Task: estimate the PBEsol result for a neutral interstitial O atom in GaN (36 atoms/cell).
Answer: computed maximum gap around the Fermi energy 1.741 eV and computed energy of the lowest unoccupied state relative to the highest occupied state 1.741 eV
Experiment gives undoped GaN (2H, P63mc) a band gap of 3.39 eV (direct).